Calculated properties

We ran ωB97M-V//ωB97X-D3(BJ) on the gas-phase dissociation Rh(thd)(CO)2⁺ → Rh(thd)(CO) + CO⁺ (thd: 2,2,6,6-tetramethyl-3,5-heptanedionato) (remark: not checked against measurements) and found that its dissociation energy at 0 K is 8.43 eV. When the reaction SiHOH* → OH* + SiH* on W(110) is calculated with r2SCAN+rVV10//rev-vdW-DF2 (remark: the same calculation in rev-vdW-DF2 missed its lab check), the activation barrier from the adsorbed reactant is 0.83 eV. We ran RPBE//rev-vdW-DF2 on the reaction CH3C(CH2)(CH3)NH2* → CH3C(CH)(CH3)NH2* + H* on Ru(0001) and found that its activation barrier from the adsorbed reactant is 0.39 eV. We ran r2SCAN+rVV10 + transition-state theory with a kT/h prefactor on a silicon dangling bond with three oxygen back bonds near the interface between SiO2 and Si(001) (model 4) (3.8 Å into the amorphous SiO2 from interface 1, total charge 0, reaction: Si• + H2 → Si-H + H) (remark: one path at one site in one model; the same calculation in HSE06 missed its lab check) and found that its log10 of the zero-point-corrected forward rate per second (at 125 °C) is 9.3 and its log10 of the zero-point-corrected forward rate per second (at 400 °C) is 11.0. We ran rev-vdW-DF2 on Mo(CH3NCH2)(N(CH3)2)3 adsorbed on Mo(111) (remark: some starts fell apart, so it may be short-lived) and found that its shortest bond from adsorbate Mo to surface Mo is 2.84 Å, its shortest bond from adsorbate C to surface Mo is 2.23 Å, its shortest bond from adsorbate H to surface Mo is 2.14 Å, its shortest bond from adsorbate N to surface Mo is 2.08 Å, its longest Mo-N bond length within the adsorbate is 2.35 Å and its longest C-N bond length within the adsorbate is 1.48 Å. When the reaction O-H* + MoCl5 → O-MoCl4* + HCl at a full inhibitor layer of pivalic acid (bound by tBuCOOH + OH* → C5H9O2* + H2O; 2.8 per nm²), less one molecule per cell, on a-SiO2 with a surface OH coverage of 4.1 per nm² (supercell area of 1.45 nm²) is calculated with r2SCAN+rVV10 (remark: not checked against measurements; one patch of a glass that a learned potential made; the slab has a lower form), the transition-state energy (relative to the separated reactants) is 0.05 eV, the activation barrier (from the adsorbed state) is 1.10 eV, the shift of the transition-state energy by the inhibitor (inhibited less uninhibited surface, each at its best site) is 0.47 eV, the reaction energy (from the separated reactants to the adsorbed products) is -0.36 eV and the reaction energy (from the separated reactants to the separated products) is -0.03 eV. We ran rev-vdW-DF2 on r2SCAN+rVV10 geometries on the reaction P=O + NH3 → P(NH2)-OH of one molecule with one P=O bond in phosphosilicate glass with one P to eight Si (modelled as Si32P4O74) (at one 1.45 Å bond picked as typical, with the attacked P bonded to 4 O, and the double bond's O to 1 P) (remark: barely checked against measurements; the glass is a bond-switching model; probably about 0.2 eV too low, to judge by coupled cluster on molecules) and found that its transition-state energy (relative to the free gas and the empty glass) is 1.33 eV and its activation barrier (from the molecule's lowest state beside the bond) is 1.70 eV. When an O atom (bonded to 2 Ga and 1 Zn; 3.22 Å from the defect) at interstitial H (charge -1; as a hydroxyl; nearest metals Zn at 2.5 Å, Zn at 2.5 Å, In at 2.6 Å, In at 2.9 Å and In at 3.0 Å) in amorphous In-Ga-Zn oxide (In:Ga:Zn = 4:2:3) is calculated with r²SCAN (remark: not checked against measurements; a learned potential made the glass; it may ionize in a larger cell; metals trap two of the electrons, and in HSE06 such forms are almost never as stable as charge +1; without the cell's charged background, about 0.2 eV higher per unit of positive charge; with the core hole its sign may differ), the initial-state O 1s binding-energy shift (relative to its element's mean in the defect-free film) is -0.13 eV and the initial-state O 1s binding-energy shift (relative to the same atom without the defect) is 0.26 eV. When (cyclopentadienyl)tris(dimethylamido)hafnium adsorbed on a full inhibitor layer of 3-hexyne (bound by hexyne + H* → C6H11*; 2.5 per nm²), less one molecule per cell, on a-HfO2 with a surface OH coverage of 6.7 per nm² (supercell area of 1.19 nm²) is calculated with transition-state theory on optB88-vdW//r2SCAN+rVV10 (remark: not checked against measurements; one patch of a glass that a learned potential made; with estimated vibrations), the Arrhenius activation energy of molecular desorption (250 °C) is 1.29 eV, the log10 of the rate constant of molecular desorption in s⁻¹ (150 °C) is 3.7, the log10 of the rate constant of molecular desorption in s⁻¹ (250 °C) is 6.7 and the log10 of the rate constant of molecular desorption in s⁻¹ (350 °C) is 8.6. We ran ωB97M-V//ωB97X-D3(BJ) on gaseous MoFCl2 (name: dichlorofluoromolybdenum) and found that its Mo 4d share of the extra electron's orbital in the relaxed anion is 66 %, its Cl 3p share of the extra electron's orbital in the relaxed anion is 18 %, its F 2p share of the extra electron's orbital in the relaxed anion is 7 %, its Mo 5s share of the extra electron's orbital in the relaxed anion is 4 % and its root-mean-square radius of the extra electron's orbital in the relaxed anion is 1.6 Å. We ran ωB97M-V//ωB97X-D3(BJ) on the gas-phase dissociative electron attachment e⁻ + CH2SiMe3 → CH3Si(CH)(CH3)2 + H⁻ (parent molecule: trimethylsilylmethyl radical) (remark: not checked against measurements) and found that its thermochemical threshold energy at 0 K is 3.59 eV. We ran scalar-relativistic r2SCAN on an isolated neutral Mg–Si atom pair (lowest-energy state found, with respect to the isolated atoms) (remark: not checked against measurements) and found that its interaction energy (1.4 Å apart) is 12.52 eV, its interaction energy (1.5 Å apart) is 9.096 eV, its interaction energy (1.6 Å apart) is 6.195 eV, its interaction energy (1.8 Å apart) is 2.238 eV, its interaction energy (2 Å apart) is 0.106 eV and its interaction energy (2.2 Å apart) is -0.903 eV. We ran ωB97M-V/SMD//B3LYP-D4 on the intermediate in the aqueous cleavage of the B-F bond of [B(OH)F2-F]⁻ by OH⁻ (3 further explicit waters, etchant at 1 mol/L, dissociative path; at this point: with the bond broken and nothing in its place) (remark: continuum solvation is poor at so high a charge) and found that its intrinsic atomic orbital charge on the central B is 1.05 e and its intrinsic atomic orbital charge on the leaving F is -0.74 e. We ran r2SCAN-D4/SMD//B3LYP-D4 with 12 explicit outer waters on the proton dissociation step [Co(C3H4N2)(H2O)5]^3+ <=> [Co(C3H4N2)(OH)(H2O)4]^2+ + H^+ in water (ligand, in any protonation state: pyrazole) (remark: the same calculation in ωB97M-V/SMD missed its lab check; the method's mean absolute error on like measurements is 2.6 log units) and found that its pKa at 25 °C is -1.8. We ran r2SCAN+rVV10//rev-vdW-DF2 on the reaction Ir(EtCp)(chd)(g) + 69/2 O3(g) → Ir(s) + 13 CO2(g) + 69/2 O2(g) + 17/2 H2O(g) (chd: 1,3-cyclohexadiene) (remark: this method missed its lab check, putting depositions too far uphill) and found that its electronic reaction energy is -133.64 eV, its reaction free energy with each gas at 1 bar (200 °C) is -147.36 eV, its reaction free energy with each gas at 1 bar (300 °C) is -150.34 eV and its reaction free energy with each gas at 1 bar (400 °C) is -153.25 eV. We ran r2SCAN-D4//PBE0-D3(BJ) on the gas-phase reaction Zn(N(CH3)2)(C2H5) → Zn(N(CH3)2) + C2H5 (remark: not checked against measurements) and found that its reaction enthalpy at 298 K is 262.6 kJ/mol. We ran r²SCAN on an O atom (bonded to 4 Ga at 1.94 to 2.06 Å) in amorphous Ga2O3 (defect-free, quenched sample 2) (remark: such values missed their lab check; a learned potential made the glass) and found that its quadrupole coupling C_Q of ¹⁷O is -1.97 MHz and its field-gradient asymmetry η is 0.81. We ran rev-vdW-DF2 on the surface step AlH2(N(CH3)2)* → AlH(N(CH3)2)* + H* on the Al/Sc-terminated Al3Sc(111) surface and found that its Al-H distance in the transition state (breaking bond) is 2.01 Å, its magnitude of the transition state's imaginary frequency (rigid slab) is 398 cm-1, its net Bader charge on the adsorbate in the transition state is -0.85 e and its zero-point correction to the forward barrier is -0.10 eV. When the decomposition of surface-bound BHCl to surface-bound BH and chlorine adatom on Rh(111) is calculated with harmonic transition-state theory on optB88-vdW//rev-vdW-DF2 (remark: the same calculation in rev-vdW-DF2 missed its lab check on barriers), the log10 of the forward rate constant in s⁻¹ (200 °C) is 11.2, the log10 of the forward rate constant in s⁻¹ (300 °C) is 11.4, the log10 of the forward rate constant in s⁻¹ (400 °C) is 11.6 and the log10 of the backward rate constant in s⁻¹ (300 °C, per site at unit coverages) is 5.0. We ran r2SCAN+rVV10 on a free-standing (111) film of 5 cation layers cut from polar orthorhombic (Pca21) Hf0.5Zr0.5O2 (polar axis c, Hf and Zr in alternate planes, with 1 NH3 taken up on each face per 45 Å² cell) (remark: not checked against measurements) and found that its effective coordination number in cation layer 1 (counted from the polarization's positive face) is 5.8, its effective coordination number in cation layer 2 (counted from the polarization's positive face) is 6.7, its effective coordination number in cation layer 3 (counted from the polarization's positive face) is 6.6, its effective coordination number in cation layer 4 (counted from the polarization's positive face) is 6.6 and its effective coordination number in cation layer 5 (counted from the polarization's positive face) is 6.0. We ran r2SCAN+rVV10 on one Co atom on free-standing graphene with a single C vacancy (remark: not checked against measurements; leaving the opening costs more) and found that its barrier to pass through the sheet from where it lands is 2.78 eV. We ran rev-vdW-DF2//r2SCAN+rVV10 on the reaction Al(py)* + 3 F* → Al vacancy + AlF3(py)(g) (py = pyridine) at a top Al atom (originally bonded to 4 F and 2 O) on a-AlOF (rebuilt surface, 1.39 nm² simulation cell) (remark: not checked against measurements; a state may be metastable; one site of one small amorphous model) and found that its desorption energy of the etch product is 4.18 eV. We ran r²SCAN on C on O's site next to N on O's site in α-Al2O3 in R-3c (charge -1, atom: Al with 4 O at 1.82 to 2.29 Å, 1 N at 1.83 Å and 1 C at 1.94 Å, 1.8 Å from the defect) and found that its Bader charge of Al (ground state) is 2.47 e and its change in the Bader charge of Al (from the perfect crystal) is -0.04 e. When an ordered monolayer of the thiol C12H26S (R-SH → RS* + H*, R = dodecyl, H* on a surface anion) on clean (10-10) facet of AlN (areal density 3.24 nm⁻², 1-molecule supercell) is calculated with BEEF-vdW on rev-vdW-DF2 geometries (remark: this kind of calculation missed its lab check; such changes were mostly too negative), the change in work function on coating (the step in the vacuum level, with no band bending) is -0.79 eV.